{"compound": "rhombohedral ScTiAl2O6", "space_group": "#146", "method": "optB86b-vdW", "remark": "doubtful: it includes the strain energy of another functional's geometry", "ΔH_f [eV atom⁻¹]": -3.28}
{"compound": "tetragonal AlCu", "space_group": "#123", "method": "DFT-PBEsol", "ΔH_f [eV atom⁻¹]": -0.16, "measured": "AlCu (C2/m): formation enthalpy = -9.8 kcal/mol (298 K)"}
{"compound": "orthorhombic LiGaSSe", "space_group": "#31", "method": "DFT-PBE", "remark": "doubtful: it includes the strain energy of another functional's geometry", "ΔH_f [eV atom⁻¹]": -0.89}
{"compound": "hexagonal AgAl", "space_group": "#187", "method": "WC", "remark": "doubtful: it includes the strain energy of another functional's geometry", "ΔH_f [eV atom⁻¹]": -0.07}
{"compound": "orthorhombic In2BrI", "space_group": "#38", "method": "DFT-PBE", "remark": "doubtful: it includes the strain energy of another functional's geometry", "ΔH_f [eV atom⁻¹]": -0.63}
{"compound": "orthorhombic BN", "space_group": "#42", "system": "2D slab, 1L nanosheet", "method": "DFT (LDA)", "ΔH_f [eV atom⁻¹]": -1.51}
{"compound": "orthorhombic In2Al3As3P2", "space_group": "#44", "method": "DFT-PBE", "remark": "doubtful: it includes the strain energy of another functional's geometry", "ΔH_f [eV atom⁻¹]": -0.40}
{"compound": "tetragonal HfZr2TiO8", "space_group": "#82", "method": "DFT-PBE", "ΔH_f [eV atom⁻¹]": -3.35}